Formula  Space group  Method  Calculated band gap [eV]
Au6AlBi  P4/mmm  HSE06  0.00
Zn3CoO4  Pmn21  HSE06  2.18
Ni7Al12  P-1  r2SCAN  0.00
Rb3Ce(BO3)2  P-3m1  HSE06  2.82